{"compound": "W2Co", "space_group": "I4/mcm", "system": "(101) surface, 9.2 Å film", "method": "AM05", "work function Φ [eV]": 4.2}